monoclinic HfO2, Y on the Hf site (YHf), charge 0, spin 1/2, about C1 symmetry, nucleus: Hf with 7 O at 2.05 to 2.25 Å, 3.52 Å from the atom with the most spin | DD-PBE0 on HSE06 geometries (remark: a lower, rearranged state exists; the isotropic part lacks core polarization) | ¹⁷⁷Hf Fermi contact hyperfine interaction -2.52 MHz | ¹⁷⁷Hf anisotropic hyperfine parameter b (A∥ = a + 2b) -0.05 MHz